We ran DFT (LDA) on the (010) surface plane of Ga5AlP4As2 (Cm, #8) (t_film = 11.7 Å) and found that its ionization energy is 5.44 eV.

When the (100) surface plane of BaSe2S (P-421m, #113) (t_film = 7.1 Å) is calculated with PBEsol+D3(BJ), the ionization energy is 5.11 eV.

We ran hybrid DFT (HSE06) on the (11-20) surface plane of SrRh2O6 (P-31m, #162) (t_film = 5.2 Å) (remark: doubtful: this k-mesh is coarse for a metal) and found that its ionization energy is 6.69 eV.

When the (010) surface plane of AgTl2CrCl6 (C2/m, #12) (t_film = 10.3 Å) is calculated with HISS, the ionization energy is 7.95 eV.